Calculated properties

Calculations on K on Mg's site in MgO (space group Fm-3m) with DD-RSH-CAM (remark: the host's gap may be too wide; this method missed its lab check) yield a donor level (0/+) above Ev of 1.52 eV and a donor level (0/+) below Ec of 7.00 eV.